(2×1)-reconstructed Si<sub>0.5</sub>Ge<sub>0.5</sub>(100) surface with every dimer atom capped by a single Cl, one impact of a neutral 50 eV Kr atom, normal incidence, impact parameter 0.53 Å to Cl (2.0 Å above the top) and 1.22 Å to Ge (at the top), slab at 0 K by r²SCAN molecular dynamics (remark: the slab is thin for this impact; one trajectory, not a mean) → max. Kr depth relative to the highest host atom (positive below, negative above) -0.01 Å